First-principles data

| formula | space group | case | method | remark | surface energy [J/m2] |
|---|---|---|---|---|---|
| Ti2PdCu2 | P4/nmm | (110) slab, 9.0 Å film | DFT-PBEsol | - | 1.88 |
| Au2In3 | P63/mmc | (0001) surface, 19.9 Å film | mBEEF | - | 0.64 |
| Sc2ZrIn | I4/mmm | (100) surface, 13.1 Å film | vdW-DF-cx | doubtful: it includes the strain energy of another functional's geometry | 1.60 |
| Cs2SnBr4I2 | I4/mmm | (100) slab, 15.9 Å film | DFT-r2SCAN | - | 0.10 |
| MnP-type PdGe | Pnma | (110) slab, 7.6 Å film | DFT-r2SCAN | - | 1.30 |
| BeHgS2 | Pna21 | (100) surface, 12.8 Å film | DFT-r2SCAN | - | 0.36 |
| Y3Au4Ga2 | C2/m | (110) slab, 8.2 Å film | DFT-HSE06 | doubtful: it includes the strain energy of another functional's geometry | 1.39 |
| CdCN2 | R-3m | (11-20) slab, 12.3 Å film | GAM | doubtful: it includes the strain energy of another functional's geometry | 0.45 |